| Compound | Symmetry | System | Functional | Remark | Result |
|---|---|---|---|---|---|
| Rb4KH5 | R-3m | - | r2SCAN+D3(BJ) | doubtful | hole conductivity effective mass (directional harmonic mean) 1.024 mₑ |
| tetragonal MoCs2OBr5 | I4mm | (001) biaxial strain, ε = +1.5% | N12-SX | - | net magnetic moment μ 0.11 μB per atom |
| Nb3V2Cr | Cmmm | - | HSEsol | - | minimum optical phonon frequency ω_min at the Γ point (imaginary modes negative) 117.3 cm-1 |
| cubic AlRu7 | Fm-3m | - | HSE | - | minimum optical phonon frequency ω_min at the Γ point (imaginary modes negative) -120.5 cm-1 |
| CoAl7 | Fm-3m | on the lattice of CoPd7 | GGA-PBEsol | without LO-TO splitting | top zone-centre optical mode 424 cm-1 |
| tetragonal Ni3Sc5 | P4/mmm | - | HSE | without LO-TO splitting | top zone-centre optical mode 240 cm-1 |
| rhombohedral ZrMgP2 | R-3m | - | DFT-LDA | - | volume 18.1 Å³ per atom |
| tetragonal PbIn2CdAs4 | I-42m | - | GGA-PBEsol | - | minimum optical phonon frequency ω_min at the Γ point (imaginary modes negative) 41.26 cm-1; isotropic average of the lattice thermal conductivity tensor at 300 K 9.712 W/(m K); phonon thermal conductivity κph in the plane normal to c at 300 K 9.650 W/(m K); lattice thermal conductivity in the c direction at 300 K 9.836 W/(m K); mean phonon thermal conductivity κph at 300 K, excluding phonon-isotope scattering 9.780 W/(m K) |